According to r2SCAN on r2SCAN+rVV10 geometries, an isolated slab with 6 metal-atom layers built from bulk P21/c Hf0.5Zr0.5O2 in the (010) orientation (layered Hf/Zr ordering, 2 adsorbed HCl per face, 27 Å² surface cell) (remark: not checked against measurements) has a surface energy (mean of both faces, relative to the crystal and free HCl at 0 K) of -0.10 J/m², an energy relative to the bulk monoclinic (P21/c) phase and free HCl at 0 K of -28.5 meV per cation and an energy change from the bare film (per HCl taken up, negative if favorable) of -1.300 eV. At the PBEsol on r2SCAN+rVV10 geometries level, an unsupported 6-cation-layer (100) slab cleaved from ferroelectric o-HfO2 (Pca21) (polar axis along c, 2 NH3 adsorbed on each surface per 25 Å² cell) (remark: not checked against measurements; it may have no barrier to the lower form; only metastable) shows a surface energy (mean of both faces, relative to the crystal and free NH3 at 0 K) of 0.47 J/m², an energy relative to the bulk monoclinic (P21/c) phase and free NH3 at 0 K of 184.2 meV per cation and an energy change from the bare film (per NH3 taken up, negative if favorable) of -0.915 eV. At the r2SCAN+rVV10 level, a vacuum-separated ZrO2 (001) slab containing 6 cation planes and constructed from the tetragonal structure (space group P42/nmc) (hkl for a 3.6 × 3.6 × 5.2 Å cell, 2 O_ads (peroxo) per 26 Å² cell per side) (remark: not checked against measurements) shows a surface energy (mean of both faces, relative to the crystal and free O2 at 0 K) of 2.02 J/m², an energy relative to the bulk monoclinic (P21/c) phase and free O2 at 0 K of 602.6 meV per cation, an energy of the crystal that it was cut from relative to the bulk monoclinic (P21/c) phase of 60.9 meV per cation, an energy change from the bare film (per O added as a peroxide, taking up O2, negative if favorable) of 0.295 eV, a magnitude of the difference between its faces' vacuum levels of 0.00 eV and a change in ionisation energy from the bare film (from the bulk band edge, mean of both faces) of 0.22 eV. According to r2SCAN on r2SCAN+rVV10 geometries, a free-standing (001) film of 6 cation layers cut from brookite (Pbca) TiO2 (indexed on a 9.2 × 5.4 × 5.1 Å cell, with 2 HF taken up on each face per 50 Å² cell) (remark: not checked against measurements) has a surface energy (mean of both faces, relative to the crystal and free HF at 0 K) of 0.05 J/m² and an energy change from the bare film (per HF taken up, negative if favorable) of -1.716 eV.